{"compound": "gas-phase reaction Al(CH2CHCH2)I2 → AlI + CH2CHCH2I", "method": "RPBE//PBE0-D3(BJ)", "remark": "the same calculation in ωB97M-V missed its lab check on main-group barriers; the saddle lies below the separated products; a bond opens before this saddle, over an unknown barrier", "Eyring activation enthalpy at 298 K (single step) [kJ/mol]": 200.6}
{"compound": "O2 on S's site in free-standing monolayer 1T-HfS2", "method": "DFT-HSE06", "remark": "such values missed their lab check", "ε(2-/0) − E_v [eV]": 1.55, "E_c − ε(2-/0) [eV]": 0.63, "ε(0/-2) − E_vac [eV]": -5.51}
{"compound": "amorphous SiO2 with 4.1 OH per nm²", "system": "reaction [C11H19O2]* + Mo(CO)6 → [C11H19O2]Mo(CO)5* + CO at a full inhibitor layer of 2,2,6,6-tetramethyl-3,5-heptanedione (enol) (bound by Hthd + OH* → C11H19O2* + H2O; 1.4 per nm²), 1.45 nm² cell", "method": "optB88-vdW//r²SCAN+rVV10", "remark": "not checked against measurements; one patch of a glass that a learned potential made; the reference layer relaxed to a lower form; the slab has a lower form", "reaction energy to the adsorbed products, relative to the separated reactants [eV]": 0.67, "net reaction energy with reactants and products at infinite separation [eV]": 0.88}
{"compound": "OSG (SiCOH) with two methyl groups per three Si atoms (modeled as Si27C18O45H54)", "system": "one CO molecule, at rest in the deepest energy well of a single cell, centered 2.84 Å from the closest atom of the undisturbed matrix, with a closest contact of 2.72 Å between O and H", "method": "r²SCAN+rVV10", "remark": "the glass is a bond-switching model", "overall charge on the molecule by Bader partitioning [e]": -0.01, "molecular bond distance d_mol [Å]": 1.134, "largest shift in position of a host atom [Å]": 0.22, "host strain energy [eV]": 0.01}
{"compound": "a single Ta adatom at a B step (with a triangular microfacet) of Cu(111)", "method": "r²SCAN+rVV10", "remark": "the adatom is metastable, as it's lower once it enters or rearranges the surface; functionals disagree on its spin", "ΔE(terrace → step foot) [eV]": -1.264}
{"compound": "amorphous InGaZnO4 generated with a cooling rate of 270 K/ps", "system": "O atom (bonded to 1 In, 1 Ga and 2 Zn; 2.79 Å from the defect) at interstitial H (charge +1; as a hydroxyl; nearest metals Zn at 2.3 Å, In at 2.5 Å, Zn at 2.8 Å, In at 2.9 Å and Zn at 3.1 Å)", "method": "HSE06 on r²SCAN geometries", "remark": "such values missed their lab check; a learned potential made the glass", "C_Q(¹⁷O) [MHz]": 2.48}
{"compound": "H⁺ fragment ion production via e⁻ + BH(NH2)2 → B(NH2)2 + H⁺ + 2e⁻ in the gas phase", "method": "PBE0-D3(BJ)//ωB97X-D3(BJ)", "remark": "not checked against measurements", "thermochemical threshold at 0 K [eV]": 18.00}
{"compound": "rhombohedral YOF", "space_group": "R-3m", "system": "interstitial Ti", "method": "G0W0@r²SCAN + r²SCAN relaxation energies", "remark": "a lower state may be missing; less sure for a partly filled d or f shell; the host's gap may be too narrow; not converged with the cell's size; not checked against measurements", "ε(0/+) − E_v [eV]": 5.81}
{"compound": "polar orthorhombic hafnium dioxide", "space_group": "Pca2_1, orthorhombic", "system": "B on the Hf site, growth conditions chosen to minimise the dopant's formation energy, chemical potentials of -4.83 eV (B) and -9.15 eV (Hf) referenced to the elements", "method": "r²SCAN with HSE06 band edges + a polaron self-interaction correction", "remark": "not checked against measurements", "ΔE_f(q = 0) with the Fermi energy at the VBM [eV]": 3.13}
{"compound": "gas-phase dissociation Hf(OtBu)4⁻ → Hf(OtBu)3 + OtBu⁻", "method": "ωB97M-V//ωB97X-D3(BJ)", "remark": "not checked against measurements; the ion is at best metastable", "ΔE_diss(0 K) [eV]": 2.92}
{"compound": "the gas-phase reaction Te(vinyl)2 → TeH(vinyl) + C2H2", "method": "ωB97M(2)//PBE0-D3(BJ)", "remark": "not checked against measurements", "reaction enthalpy ΔH_r at T = 298 K [kJ/mol]": 145.1}
{"compound": "diffusion of the Si vacancy along the (114)[1-10] symmetric tilt grain boundary in C11b WSi2", "method": "RPBE", "remark": "not checked against measurements", "migration energy along [1-10] [eV]": 0.40, "migration energy along [22-1] [eV]": 2.10, "excess migration barrier over bulk for the easiest direction [eV]": -0.23, "migration barrier in the easiest direction minus the bulk's, plus the segregation energy [eV]": -2.11}
{"compound": "breakdown of CH3N(CH2)CH2 already adsorbed on Al/Sc-terminated Al3Sc(111) into CH3NCH2* and CH2*", "method": "harmonic transition-state theory on r²SCAN+rVV10//rev-vdW-DF2", "remark": "the same calculation in rev-vdW-DF2 missed its lab check on barriers", "log10 of the forward rate constant in s⁻¹ at 200 °C": 1.2, "log10 of the forward rate constant in s⁻¹ at 300 °C": 3.3, "log10 of the forward rate constant in s⁻¹ at 400 °C": 4.8, "base-10 logarithm of the per-site reverse rate constant in s⁻¹ at 300 °C and unit coverages": -6.6}
{"compound": "clean Si(001)-(2×1)", "system": "reaction Si3H8(g) → SiH(SiH3)2* + H* (dissociative adsorption; SiH(SiH3)2 goes to the Ge atom and H to the Si atom) at neighbouring atoms of two dimers in one row (bare Si and bare Ge), cell cross-section 2.36 nm² parallel to the surface", "method": "RPBE//r²SCAN+rVV10", "remark": "not checked against measurements; a state with two lone dangling bonds may have a lower, spin-polarized form", "energy change on going from the separated reactants to the product [eV]": -0.87}
{"compound": "gas-phase reaction SiMe2Cl2 + NH3 → SiMe2Cl(NH2) + HCl", "method": "CCSD(T)//PBE0-D3(BJ)", "reaction enthalpy ΔH_r at T = 298 K [kJ/mol]": 34.7}
{"compound": "(0001) face of beta-Si3N4 carrying 6.0 NH2 sites and 6.0 NH sites per nm²", "system": "band of the symmetric N-H stretch of weakly hydrogen-bonded NH2 bonded to Si (2 modes per cell) at the reacting site before the step N-H* + SiH3(NiPr2) → N-SiH3* + HNiPr2, cell covering 1.5 square nanometres", "method": "DFT-PBEsol", "remark": "not checked against measurements; rough, from few k-points", "integrated IR absorption intensity per cell, summed over both in-plane polarisations [km/mol]": 490}
{"compound": "amorphous-phase Ga2O3", "system": "Ga atom (bonded to 4 O; 3.48 Å from the defect) at interstitial H (charge -1; as H on metal; nearest metals Ga at 1.6 Å, Ga at 1.7 Å, Ga at 2.5 Å, Ga at 2.6 Å and Ga at 3.2 Å)", "method": "HSE06 on r²SCAN geometries", "remark": "such values missed their lab check; a learned potential made the glass; usually not the lowest form at this charge; the sign means little, as η is near 1", "nuclear quadrupole coupling constant C_Q of ⁷¹Ga [MHz]": -10.4}
{"compound": "the reaction RuCp2(g) + 10 HCOOH(g) → Ru(s) + 20 CO(g) + 15 H2(g)", "method": "ωB97M-V with measured sublimation enthalpies", "remark": "this method missed its lab check", "ΔH_298K for the reaction [eV]": 14.69}
{"compound": "splitting of a free IrCl2 molecule into neutral IrCl and Cl fragments", "method": "r²SCAN-D4//ωB97X-D3(BJ)", "remark": "not checked against measurements", "bond dissociation energy at 0 K [eV]": 4.18}
{"compound": "an O vacancy in amorphous In-Ga-Zn oxide (In:Ga:Zn = 1:4:1)", "system": "mean over sites", "method": "DD-PBE0", "remark": "a learned potential made the glass; not checked against measurements", "minimum activation energy for a single vacancy jump, charge state +2 [eV]": 0.77}
{"compound": "breakdown of Ti(NH2)Br2 already adsorbed on N/Ti-terminated TiN(100) into TiBr2* and NH2*", "method": "rev-vdW-DF2", "d_TS(Ti-N), breaking bond [Å]": 3.00, "ν‡ (magnitude of the imaginary frequency, fixed slab) [1/cm]": 120, "net Bader charge of the adsorbate at the transition state [e]": -0.56, "ZPVE correction to the forward barrier height [eV]": -0.01}
{"compound": "reaction NbOBr3⁺(g) → NbOBr2(g) + Br⁺(g)", "method": "ωB97M-V//ωB97X-D3(BJ)", "remark": "not checked against measurements", "ΔE_diss(0 K) [eV]": 4.65}
{"compound": "tetragonal (P42/nmc) phase of HfO2 doped with Ca on 6.25% of cation sites, with 3.12% of the O sites vacant for charge compensation", "system": "unstressed, disorder represented by a single Hf30Ca2O62 quasirandom cell", "method": "DFT-PBEsol", "remark": "the same calculation in r2SCAN+rVV10 missed its lab check; the tetragonal cell is distorted, and is tetragonal only on average", "relative energy (polar Pca2_1 phase = 0) [meV per formula unit]": -9.9}
{"compound": "free-standing (001) slab of polar orthorhombic (Pca21) Hf0.5Zr0.5O2 with 6 cation layers", "system": "polar axis c, Hf and Zr in alternate planes, at -1.5% biaxial strain, bare, faces named by its polarization as cut", "method": "HSE06 on r²SCAN+rVV10 geometries", "remark": "not checked against measurements; the film left that phase as it relaxed, and what it became depends on the search", "surface excess energy per unit area, averaged over both sides and referenced to the equally strained crystal [J m⁻²]": 1.257, "total energy referenced to the zero-strain bulk monoclinic phase (space group P21/c) [meV per cation]": 424.9, "vacuum level offset ΔE_vac (positive polar face minus negative polar face) [eV]": 0.00}
{"compound": "CH3NCH_ad → CH3N_ad + CH_ad on ZrSi2(021) (Si-term., c < a < b)", "method": "RPBE//rev-vdW-DF2", "remark": "not checked against measurements", "reaction energy for separately adsorbed reactants and products [eV]": -0.81}
{"compound": "Al3Ta (tantalum trialuminide)", "space_group": "I4/mmm, tetragonal", "system": "vacancies created by randomly removing Al atoms, tetragonal D022, Al-site defect fraction 8%, equivalent to 6.2 in every 100 lattice sites, static atoms, orientationally averaged", "method": "PBEsol + Kubo-Greenwood", "remark": "not checked against measurements; unreliable and perhaps mostly an artifact, as the method gives even the perfect crystal a sizable resistivity; the host has few or slow carriers, so it may be off severalfold; spin-orbit coupling, which is left out, would probably raise it", "ρ_0 [μΩ-cm]": 134, "residual electrical resistivity normalized by defect concentration [μΩ cm per % of sites]": 21}
{"compound": "reaction Ti(C6H6)2* → Ti(cyclo[CCHCHCHCHCH])(C6H6)* + H* on Al-terminated Al3Ti(110)", "method": "RPBE//rev-vdW-DF2", "remark": "the barrier may be too low, as DFT didn't follow the whole path", "E_TS relative to the gas-phase reactant [eV]": 1.02}
{"compound": "rutile SnO2", "space_group": "P42/mnm", "system": "C on O's site, charge +4, atom: O with 1 C at 1.43 Å and 2 Sn at 2.10 to 2.29 Å, 1.4 Å from the defect", "method": "r²SCAN ΔSCF", "remark": "such values missed their lab check; metastable, as the same atoms form a lower defect; a lower, rearranged state exists", "O 1s core-electron binding energy shift (ΔCEBE) relative to the pristine lattice [eV]": 3.23, "initial-state contribution to the O 1s core-level shift relative to the perfect crystal [eV]": 3.30, "final-state contribution to the O 1s core-level shift relative to the perfect crystal [eV]": -0.07}
{"compound": "the gas-phase dissociative ionization e⁻ + HfCp(NMe2)2 → HfCp(NMe2) + NMe2⁺ + 2 e⁻", "method": "ωB97M-V//ωB97X-D3(BJ)", "remark": "not checked against measurements; spin-contaminated; a ground state's spin is unsure; the ion is taken intact, though it has a lower isomer", "thermochemical threshold at 0 K [eV]": 12.69}
{"compound": "Σ13 (510)[001] symmetric tilt grain boundary in C11b MoSi2", "method": "r²SCAN + Landauer transport", "remark": "this method missed its lab check on pure metals' clean boundaries; sensitive to the cell, as the crystal has few channels; may not be converged", "area-normalized resistance [fΩ m²]": 9.71, "average probability of electron reflection [%]": 51.6, "area-normalised Landauer conductance, G/A [×10¹⁵ S/m²]": 0.05316}
{"compound": "a-Ta2O5 with an OH site density of 4.7 sites/nm²", "system": "reaction MoCl5 → MoCl4* + Cl* at a full inhibitor layer of acetylacetone (enol) (bound by Hacac + OH* → C5H7O2* + H2O; 3.1 per nm²), less one molecule per cell,, cell footprint 1.27 nm²", "method": "r²SCAN+rVV10", "remark": "not checked against measurements; a product has no bond to the surface, and might desorb; one patch of a glass that a learned potential made; other bonds change too; the reference layer relaxed to a lower form; the slab has a lower form", "reaction energy to the adsorbed products, relative to the separated reactants [eV]": -2.06}
{"compound": "hydroxylated alpha-Al2O3 (0001) carrying 15.3 × 10¹⁴ bridging OH/cm²", "system": "band of the bend of OH bonded to two Al (the 3rd highest in wavenumber of 4 such; 2 modes per cell) at the reacting site after the step O-H* + Hf(MeCp)2Me(OMe) → O-Hf(MeCp)2(OMe)* + CH4, cell covering 1.4 square nanometres", "method": "rev-vdW-DF2", "remark": "not checked against measurements; the product may have lower forms; less sure, as it couples to atoms that were held", "surface-normal component of the infrared intensity per cell [km/mol]": 2.4}